Within rev-vdW-DF2, the band of the bend of OH bonded to Hf and Zr (mixed with the Hf-O stretch of OH bonded to Hf and Zr; the lower in wavenumber of 2 such; one mode per cell) at the reacting site after the step Hf-O-H* + ZrCl4 → Hf-O-ZrCl3* + HCl (earlier: HfCl4 binds at O-H and loses Cl as HCl, then H2O replaces the grafted group's Cl with OH, releasing HCl (three times)) on α-cristobalite SiO₂(101) slab bearing 4.9 single silanols (≡Si-OH) per square nanometer of surface (1.6 nm² per periodic cell) (remark: such values missed their lab check in r2SCAN+rVV10; the product may have lower forms) is found to have a ν̃_harm of 461 cm^-1.
A complex of the O interstitial and a Sb substitutional in c-Si (charge +1, C1 but nearly Cs symmetry, local vibrational mode: the highest of 2, an asymmetric Si-O-Si stretch) was studied in PBEsol at r²SCAN's lattice, where its vibrational wavenumber in the harmonic approximation using a cell with 64 sites and a single k point equals 1083 cm^-1.